{"compound": "CoMnGe", "space_group": "No. 186", "system": "(10-13) surface", "method": "r2SCAN", "surface energy γ [J/m^2]": 1.36}
{"compound": "AlS", "space_group": "No. 160", "system": "(11-20) surface", "method": "r2SCAN+rVV10", "surface energy γ [J/m^2]": 1.01}
{"compound": "2H-YCuO2", "space_group": "P63/mmc", "system": "(10-10) surface", "method": "r2SCAN", "surface energy γ [J/m^2]": 0.87}
{"compound": "Ho2Ta2C3", "space_group": "C2/m", "system": "(10-1) surface", "method": "r2SCAN", "surface energy γ [J/m^2]": 2.20}
{"compound": "AlNi₄Zr₅", "space_group": "No. 83", "system": "(100) surface, non-spin-polarized", "method": "r2SCAN", "surface energy γ [J/m^2]": 2.13}
{"compound": "Bi₃Ca₄", "space_group": "No. 220", "system": "(310) surface", "method": "r2SCAN", "surface energy γ [J/m^2]": 0.59}
{"compound": "Ag₄BaTe₃", "space_group": "No. 123", "system": "(100) surface", "method": "r2SCAN+rVV10", "surface energy γ [J/m^2]": 0.46}
{"compound": "Cu₂CaSiSeS₃", "space_group": "No. 8", "system": "(001) surface", "method": "r2SCAN", "surface energy γ [J/m^2]": 0.38}
{"compound": "ZnTeO₄", "space_group": "No. 13", "system": "(010) surface", "method": "r2SCAN+rVV10", "surface energy γ [J/m^2]": 0.91}
{"compound": "D019 InTi₃", "space_group": "No. 194", "system": "(0001) surface", "method": "r2SCAN", "surface energy γ [J/m^2]": 1.86}
{"compound": "ZnAl2Te4", "space_group": "I-4", "system": "(110) surface", "method": "r2SCAN+rVV10", "remark": "may be polar", "surface energy γ [J/m^2]": 0.62}
{"compound": "CrVB₂", "space_group": "No. 38", "system": "(111) surface, non-spin-polarized", "method": "r2SCAN", "surface energy γ [J/m^2]": 3.12}
{"compound": "SbTe2", "space_group": "P-3m1", "system": "(0001) surface", "method": "r2SCAN+rVV10", "surface energy γ [J/m^2]": 0.20}
{"compound": "Sn₂Fe", "space_group": "No. 180", "system": "(10-11) surface", "method": "r2SCAN", "surface energy γ [J/m^2]": 0.64}
{"compound": "beta′-MoO3", "space_group": "P21/c", "system": "(010) surface", "method": "r2SCAN+U", "surface energy γ [J/m^2]": 0.30}
{"compound": "GaCo₃Mn₂", "space_group": "No. 65", "system": "(100) surface", "method": "r2SCAN", "surface energy γ [J/m^2]": 2.14}
{"compound": "In₃RbO₅", "space_group": "No. 62", "system": "(001) surface", "method": "r2SCAN", "surface energy γ [J/m^2]": 0.86}
{"compound": "Mg2InSbN4", "space_group": "Pmn21", "system": "(120) surface", "method": "r2SCAN", "surface energy γ [J/m^2]": 1.41}
{"compound": "Ti₃C₂S", "space_group": "No. 194", "system": "(0001) surface", "method": "r2SCAN+rVV10", "surface energy γ [J/m^2]": 1.77}
{"compound": "MgCrB4", "space_group": "Pbam", "system": "(101) surface", "method": "PBEsol", "surface energy γ [J/m^2]": 2.76}
{"compound": "ZrSrO₃", "space_group": "No. 63", "system": "(010) surface", "method": "r2SCAN", "surface energy γ [J/m^2]": 1.27}
{"compound": "Be₅Fe", "space_group": "No. 216", "system": "(311) surface", "method": "r2SCAN", "surface energy γ [J/m^2]": 2.20}
{"compound": "Cu₂Te₃", "space_group": "No. 12", "system": "(20-1) surface", "method": "r2SCAN+rVV10", "surface energy γ [J/m^2]": 0.37}
{"compound": "YAgIn2", "space_group": "I4/mmm", "system": "(001) surface", "method": "r2SCAN", "surface energy γ [J/m^2]": 0.94}
{"compound": "Pb₂SrBaO₆", "space_group": "No. 225", "system": "(110) surface", "method": "r2SCAN", "remark": "perhaps lowered by a distortion", "surface energy γ [J/m^2]": 1.14}
{"compound": "orthorhombic Cu₈SiS₆", "system": "(001) surface", "method": "r2SCAN", "surface energy γ [J/m^2]": 0.31}
{"compound": "Ca2Ge", "space_group": "Pnma", "system": "(011) surface", "method": "r2SCAN", "surface energy γ [J/m^2]": 0.79}
{"compound": "Sb₃Te₂S₂", "space_group": "No. 12", "system": "(100) surface", "method": "r2SCAN+rVV10", "remark": "perhaps lowered by a distortion", "surface energy γ [J/m^2]": 0.21}
{"compound": "ZnAg₂Ba₆", "space_group": "No. 69", "system": "(010) surface", "method": "r2SCAN", "surface energy γ [J/m^2]": 0.31}
{"compound": "3R-CaSi₂", "system": "(10-14) surface", "method": "r2SCAN+rVV10", "surface energy γ [J/m^2]": 1.06}
{"compound": "Al₂Te₄O₁₁", "space_group": "No. 14", "system": "(111) surface", "method": "r2SCAN", "remark": "perhaps lowered by a distortion", "surface energy γ [J/m^2]": 0.62}
{"compound": "Pt₃Te₂", "space_group": "No. 155", "system": "(10-10) surface", "method": "r2SCAN", "surface energy γ [J/m^2]": 0.73}